Simulation summary

Ia-3 In2O3 with 9.5×10²⁰ Mn atoms/cm³ occupying 3.12% of the In positions, periodic array of neutral dopants, site beside 6 O, at the undoped r2SCAN lattice, a competing form, moved to the site beside 6 O, site symmetry -3
functional: r²SCAN
remark: not checked against measurements
energy difference from the preferred form (site symmetry 2): 0.29 eV
average distance from Mn to its nearest neighbors: 2.066 Å
Mn off-centering distance: 0.00 Å
total magnetic moment per dopant: 3.93 μB